Calculated properties

Q: What does r²SCAN give for an unsupported 0.71-nm-thick nanosheet with (100) faces, made of cobalt disilicide (CoSi2) (space group Fm-3m) (5-atomic-layer slab with two Si-terminated surfaces)?
A: The relaxed interlayer distance between layers 1 and 2 from the top is 1.319 angstrom, the relaxed interlayer distance between layers 2 and 3 from the top is 1.314 angstrom and the relaxed interlayer distance between layers 3 and 4 from the top is 1.314 angstrom.